Simulation summary

Formula & Symmetry & Theory & Theoretical energy band gap [eV] \\
\hline
H8Fe3P2O12 & P21/c & HSE06 & 4.05 \\